DFT results

formula & symmetry & system & method & ionization energy [eV] \\
\hline
(100)-oriented Cs$_{2}$PdHgCl$_{6}$ surface & I4/mmm & film thickness 14.8 Å & HSE03 & 6.9 \\
(100)-oriented matlockite-type BaFI surface & - & film thickness 4.6 Å & PBEsol+D3 & 6.2 \\